{"formula": "beta-GeSe2", "sg": "P21/c, no. 14", "xc": "r2SCAN+rVV10", "mean phonon frequency (Ge) [cm-1]": 203, "mean phonon frequency (Se) [cm-1]": 139}
{"formula": "CaO4Ru", "sg": "P-1, no. 2", "case": "absolute temperature 300 K", "xc": "r2SCAN", "lattice thermal conductivity (a) [W/(m K)]": 3.3, "lattice thermal conductivity (b) [W/(m K)]": 2.9, "lattice thermal conductivity (c) [W/(m K)]": 3.5}
{"formula": "U3O8", "sg": "Cmcm", "xc": "r2SCAN+U", "isochoric specific heat at 298 K [J/(g K)]": 0.268}
{"formula": "C8TaTi7", "sg": "Fm-3m, no. 225", "xc": "r2SCAN", "highest phonon frequency [cm-1]": 792, "mean phonon frequency [cm-1]": 440, "Debye temperature of the mean phonon frequency [K]": 845, "widest phonon gap [cm-1]": 52, "zero point energy [meV/atom]": 81.9, "isochoric specific heat at 298 K [J/(g K)]": 0.448}
{"formula": "BaCuN", "sg": "C2/c", "xc": "r2SCAN + spin-orbit coupling", "remark": "The undoped crystal's own electrons and holes change the coefficient by 10 μV/K or more up to 10²⁰ per cm³ at 300 K, up to 10²⁰ at 600 K and up to 10²¹ at 900 K, and the second set's often at heavier doping and lower temperature too. Those values, of which some even have their sign reversed, hang on the gap, and on giving electrons and holes the same relaxation time. r2SCAN can close a real gap. HSE06 gives these bands a gap of 0.55 eV", "undoped conductivity over relaxation time (300 K) [×10¹⁸ per Ω m s]": 1.8, "undoped conductivity over relaxation time (600 K) [×10¹⁸ per Ω m s]": 4.1, "undoped conductivity over relaxation time (900 K) [×10¹⁸ per Ω m s]": 6.9}
{"formula": "MgIn2F8", "sg": "C2/m", "xc": "r2SCAN", "remark": "without LO-TO splitting", "top optical phonon [cm-1]": 621}
{"formula": "Ge2In6O9Pt", "sg": "Fm-3m, no. 225", "xc": "r2SCAN", "mean on site force constant (Pt) [N/m]": 253, "mean on site force constant (In) [N/m]": 155, "mean on site force constant (Ge) [N/m]": 564, "mean on site force constant (O) [N/m]": 210}
{"formula": "F7HfIn3", "sg": "Cm, no. 8", "xc": "r2SCAN", "remark": "signs depend on the cell's orientation", "second-harmonic coefficient (d33) [pm/V]": 11.1, "second-harmonic coefficient (d13) [pm/V]": -3.96, "second-harmonic coefficient (d11) [pm/V]": -2.17, "second-harmonic coefficient (d12) [pm/V]": -0.99, "second-harmonic coefficient (d31) [pm/V]": 0.80, "second-harmonic coefficient (d32) [pm/V]": -0.06}
{"formula": "BiGaV2O8", "sg": "P-3m1", "xc": "HSE06", "electronic permittivity": 4.11, "refractive index": 2.03, "birefringence": 0.175, "reflectance below the gap": 0.115, "electronic polarisability [Å³ per formula unit]": 20.1}
{"formula": "GeSbTe3", "sg": "R-3, no. 148", "case": "negative charge carriers (e⁻)", "xc": "r2SCAN + spin-orbit coupling", "remark": "The undoped crystal's own electrons and holes change the coefficient by 10 μV/K or more up to 10¹⁸ per cm³ at 600 K and up to 10¹⁹ at 900 K, and the second set's often at heavier doping and lower temperature too. Those values hang on the gap, and on giving electrons and holes the same relaxation time. r2SCAN usually makes a gap too narrow. HSE06 gives these bands a gap of 0.34 eV", "Seebeck coefficient at 600 K (doping 1e+18 per cm³) [μV/K]": -154, "Seebeck coefficient at 600 K (doping 1e+19 per cm³) [μV/K]": -190, "Seebeck coefficient at 600 K (doping 1e+20 per cm³) [μV/K]": -164, "Seebeck coefficient at 600 K (doping 1e+21 per cm³) [μV/K]": -76}
{"formula": "Heusler Co2GaTi", "xc": "r2SCAN", "highest phonon frequency [cm-1]": 329, "mean phonon frequency [cm-1]": 218, "Debye temperature of the mean phonon frequency [K]": 417, "widest phonon gap [cm-1]": 0, "zero point energy [meV/atom]": 40.5, "isochoric specific heat at 298 K [J/(g K)]": 0.385}
{"formula": "CaO6SiTe", "sg": "P312, no. 149", "case": "absolute temperature 300 K", "xc": "r2SCAN", "lattice thermal conductivity [W/(m K)]": 14, "isotopically pure lattice thermal conductivity [W/(m K)]": 14, "lattice thermal conductivity in 100 nm grains [W/(m K)]": 8.5, "lattice thermal diffusivity [mm²/s]": 5.7, "isochoric heat capacity [MJ/(m³ K)]": 2.37, "heat capacity weighted anharmonic linewidth percent of frequency": 0.86}
{"formula": "La3S6Y", "sg": "R-3, no. 148", "case": "negative charge carriers (e⁻)", "xc": "HSE06 + spin-orbit coupling", "highest power factor over relaxation time (300 K) [×10¹⁰ W/(m K² s)]": 13, "highest power factor over relaxation time (600 K) [×10¹⁰ W/(m K² s)]": 19, "highest power factor over relaxation time (900 K) [×10¹⁰ W/(m K² s)]": 21}
{"formula": "Ba3Ge2N2", "sg": "P21/m, no. 11", "case": "p-type transport", "xc": "r2SCAN + spin-orbit coupling", "remark": "The undoped crystal's own electrons and holes change the coefficient by 10 μV/K or more up to 10²¹ per cm³ at 300 K, up to 10²¹ at 600 K and up to 10²¹ at 900 K, and the second set's often at heavier doping and lower temperature too. Those values, of which some even have their sign reversed, hang on the overlap, and on giving electrons and holes the same relaxation time. r2SCAN can close a real gap. HSE06 gives these bands no gap", "Seebeck coefficient at 600 K (doping 1e+18 per cm³) [μV/K]": -14, "Seebeck coefficient at 600 K (doping 1e+19 per cm³) [μV/K]": -14, "Seebeck coefficient at 600 K (doping 1e+20 per cm³) [μV/K]": -14, "Seebeck coefficient at 600 K (doping 1e+21 per cm³) [μV/K]": -24}
{"formula": "AuN2Te", "sg": "P-1", "case": "electrons", "xc": "HSE06 + spin-orbit coupling", "highest power factor over relaxation time (300 K) [×10¹⁰ W/(m K² s)]": 24, "highest power factor over relaxation time (600 K) [×10¹⁰ W/(m K² s)]": 51, "highest power factor over relaxation time (900 K) [×10¹⁰ W/(m K² s)]": 69}
{"formula": "PbSe4Tl2Zr", "sg": "C2/c, no. 15", "case": "negative charge carriers (e⁻)", "xc": "r2SCAN + spin-orbit coupling", "remark": "The undoped crystal's own electrons and holes change the coefficient by 10 μV/K or more up to 10¹⁸ per cm³ at 900 K, and the second set's often at heavier doping and lower temperature too. Those values hang on the gap, and on giving electrons and holes the same relaxation time. r2SCAN usually makes a gap too narrow. HSE06 gives these bands a gap of 0.82 eV", "Seebeck coefficient at 300 K (doping 1e+18 per cm³) [μV/K]": -375, "Seebeck coefficient at 300 K (doping 1e+19 per cm³) [μV/K]": -187, "Seebeck coefficient at 300 K (doping 1e+20 per cm³) [μV/K]": -56, "Seebeck coefficient at 300 K (doping 1e+21 per cm³) [μV/K]": -20}
{"formula": "melilite-type Ba2Ge2OS6Zn", "xc": "r2SCAN", "specific heat at 300 K [J/(g K)]": 0.389}
{"formula": "Ba4SrAu2O8", "sg": "I4/mmm", "case": "holes", "xc": "r2SCAN + spin-orbit coupling", "Seebeck coefficient at 600 K (doping 1e+18 per cm³) [μV/K]": 732, "Seebeck coefficient at 600 K (doping 1e+19 per cm³) [μV/K]": 534, "Seebeck coefficient at 600 K (doping 1e+20 per cm³) [μV/K]": 338, "Seebeck coefficient at 600 K (doping 1e+21 per cm³) [μV/K]": 158}
{"formula": "Ba3Cl4Li2O7V2", "sg": "C2/m, no. 12", "xc": "r2SCAN", "remark": "without LO-TO splitting", "top optical phonon [cm-1]": 951}
{"formula": "As2Se5", "sg": "Fdd2, no. 43", "xc": "r2SCAN+rVV10 and r2SCAN", "strongest infrared line [cm-1]": 221, "strongest infrared line's intensity [km/mol]": 142, "total infrared intensity [km/mol]": 454, "highest polar longitudinal frequency [cm-1]": 301}
{"formula": "Nb3O5", "sg": "Cc, no. 9", "xc": "PBEsol+U", "largest shear thickness coupling k2 [%]": 2.3, "largest clamped film e31f [C/m²]": 0.50, "largest harvesting figure [GPa]": 1.9}
{"formula": "Ba2PtHfO6", "sg": "Fm-3m", "case": "holes", "xc": "r2SCAN + spin-orbit coupling", "Seebeck coefficient at 300 K (doping 1e+18 per cm³) [μV/K]": 703, "Seebeck coefficient at 300 K (doping 1e+19 per cm³) [μV/K]": 505, "Seebeck coefficient at 300 K (doping 1e+20 per cm³) [μV/K]": 309, "Seebeck coefficient at 300 K (doping 1e+21 per cm³) [μV/K]": 133}
{"formula": "Hg2In2Sr", "sg": "I4/mmm, no. 139", "xc": "r2SCAN", "phonon energy below which half of the resistivity at 77 K lies [meV]": 4.1}
{"formula": "F2Ge2Ho3LiO8", "sg": "C2/c, no. 15", "xc": "r2SCAN", "remark": "4f levels left out", "energy above hull [meV/atom]": 7, "density [g/cm³]": 6.97}